Compound	Space group	System	Theory	Remark	Result
hcp copper	-	+2% biaxial strain parallel to (0001), zero out-of-plane strain	EAM (force field)	without LO-TO splitting	maximum zone-center phonon frequency (no LO-TO splitting) 248 cm-1
β-Si3N4	P63/m	+2.25% biaxial strain in the (11-20) plane	GGA-PBEsol	-	direction-averaged hole mass mh (harmonic mean) 0.999 m_e; strain energy 14.96 meV/atom; mean in-plane normal stress in the tension-positive convention 10.02 GPa
elemental silver (Ag)	I4/mmm	-	GGA-PBEsol	-	average DOS within approximately ±0.4 eV of the Fermi level 0.283 states/eV per atom
cubic SrZrO3	Pm-3m	-	GGA-PBEsol	doubtful	direction-averaged hole mass mh (harmonic mean) 1.236 m_e